VO$_{2}$ (P$\bar{1}$, #2), (100) face, 13.8 Å slab by r²SCAN → ionisation energy 4.66 eV
GaAlNP (P3m1), (11-20) surface, 3.5 Å film by GGA-PBEsol → E$_{vac}$ − E$_{CBM}$ 3.18 eV
TiSn$_{2}$ (Fddd, #70), (010) face, 7.3 Å slab by HSEsol → calculated bandgap 0.00 eV
MoRu$_{2}$ (P6$_{3}$/mmc, #194) by HSEsol → average DOS within approximately ±0.2 eV of the Fermi level 0.747 states/eV per atom